Simulation summary

DFT (r2SCAN) run on WNiB (space group C2/m) finished: V/N = 10.2 Å3/atom